DFT results

Within optB88-vdW//r²SCAN+rVV10, HfCl4 adsorbed on a full inhibitor layer of trimethoxy(propyl)silane (bound by Si(nPr)(OMe)3 + H* → SiC5H13O2* + CH4O; 1.8 per nm²), less one molecule per cell, on TiN(111) with a full monolayer of O at the next-layer N lattice sites and 1/3 ML H bonded to O (1.62 nm² surface unit cell) (remark: not checked against measurements) is found to have an adsorption energy of the intact molecule, negative when bound of -1.59 eV.
Within r²SCAN on r²SCAN+rVV10 geometries, a Hf atom (in Cl2Hf; bonded to 2 Cl, and to 2 O of the surface) of the adsorbed product of the step O-H* + O-HfCl3* → (O)2HfCl2* + HCl (earlier: HfCl4 binds at O-H and loses Cl as HCl) on Si(100)-(2×1), with one OH and one H on each dimer, and every OH on the same side of the row (coverage 0.85 per nm²) (remark: the product may have lower forms; less sure, as electrons probably drifted into a level that the hole pulls down) is found to have a QTAIM charge of Hf in the presence of the core hole, including the hole's charge of 2.48 e and a Bader electrons gained by the adsorbate upon core-hole creation (overestimates the charge transfer) of 0.53.
An O atom (bonded to 2 Ga and 1 Zn; to 1 In, 1 Ga and 1 Zn without the defect; 3.45 Å from the defect) at interstitial H (charge -1; as a hydroxyl; nearest metals Ga at 2.4 Å, In at 2.5 Å, In at 2.7 Å, In at 2.9 Å and In at 3.1 Å) in amorphous InGaZnO4 was studied in HSE06 on r²SCAN geometries (remark: such values missed their lab check; a learned potential made the glass; metals trap two of the electrons, and in HSE06 such forms are almost never as stable as charge +1; includes a lasting rearrangement of the glass), where its ¹⁷O QCC (C_Q) equals 4.58 MHz.
Within PBEsol (partly with r²SCAN force constants) + T-matrix and Boltzmann transport, the N interstitial in cubic diamond (carbon) (uncharged, spin magnetic moment 1 μ_B) (remark: the same calculation in r2SCAN missed its lab check; leaves out scattering by the defect's spin or reorientation; from a small supercell, whose images affect the defect strongly) is found to have a lattice thermal conductivity (LTC) with 1 × 10^17 defects/cm^3 at T = 300 K of 2300 W/mK, a phonon heat conductivity for 1 × 10¹⁸ defects per cubic centimetre at 300 K of 2220 W/mK, a κ_L at 300 K with 1 × 10¹⁹ defects/cm³ of 1720 W/mK, a lattice thermal conductivity κ_L (300 K, 1e20 defects/cm³) of 841 W/mK and a lattice thermal conductivity at 300 K for a defect concentration of 1 × 10²¹ cm⁻³ of 339 W/mK.
Within hybrid DFT (HSE06), the tetragonal P42/nmc phase of HfO2 with 12.5% Si on cation sites, the dopants filling neighbouring cation planes one after another, planes normal to the polar phase's b axis (no applied stress or strain, modeled with a Hf28Si4O64 cell) (remark: not checked against measurements) is found to have a short lattice constant of the pseudocubic cell of 4.975 angstrom, an intermediate pseudocubic lattice constant of 5.053 angstrom and a pseudocubic long-axis length of 5.124 angstrom.
AlMe3 adsorbed on α-cristobalite SiO2(101) with 4.9 single silanols per nm² (coverage 0.61 per nm², intact) was studied in r²SCAN+rVV10, where its shortest adsorbate–surface Al–O distance equals 2.01 angstrom and its maximum change in Al–C bond length upon adsorption equals 0.039 angstrom.
Within ωB97M-V/SMD//B3LYP-D4 with 12 explicit outer waters, the aqueous half-reaction [MoOF3(H2O)2] + e⁻ ⇌ [MoF3(OH)2(H2O)]⁻ (remark: the method's mean absolute error on like measurements is 0.19 V) is found to have a standard reduction potential vs. SHE of -0.48 V.
gaseous MoO2 (name: molybdenum dioxide) was studied in binary-encounter-Bethe (BEB) theory on Hartree-Fock orbitals with an ωB97M-V threshold (remark: not checked against measurements; Hartree-Fock's electronic state may differ from DFT's), where its total electron-impact ionization cross section at 70 eV equals 7.26 Å², its total electron-impact ionization cross section at 100 eV equals 7.33 Å², its total electron-impact ionization cross section at 200 eV equals 6.20 Å², its total electron-impact ionization cross section at 500 eV equals 3.85 Å² and its total electron-impact ionization cross section at 1000 eV equals 2.39 Å².
Within rev-vdW-DF2//r²SCAN+rVV10, the etch reaction MgCl2(s) + CH4(g) → MgCl(CH3)(g) + HCl(g) of bulk crystalline MgCl2 (space group R-3m) (remark: only r2SCAN+rVV10 has a lab check's verdict) is found to have an overall energy of reaction per atom etched of 4.51 eV.
Within DFT (r2SCAN), niobium metal (Nb) (space group Im-3m) (stretched along [110], otherwise unconstrained) is found to have an E_strain at tensile strain ε = 1% of 0.2 meV/atom, an E_strain at tensile strain ε = 1.75% of 0.7 meV/atom and an E_strain at tensile strain ε = 2.5% of 1.3 meV/atom.
Within r²SCAN on HSE06 geometries, interstitial Fe in alpha-Al2O3 (space group R-3c) (charge +3, spin 1/2, about Ci symmetry, nucleus: O with 4 Al at 1.85 to 1.97 Å, 3.27 Å from the atom with the most spin, mean of 2 alike) is found to have an e²qQ/h for ¹⁷O of 2.43 MHz and a spin-up minus spin-down electron count in the atom's Voronoi cell of 0.001 electrons.
gaseous Nb(OEt)3⁺ (doublet, cation of: triethoxoniobium) was studied in ωB97X-D3(BJ), where its distance from central Nb to ligand O equals 1.817 angstrom and its bond angle ∠(O–Nb–O) equals 120 degrees.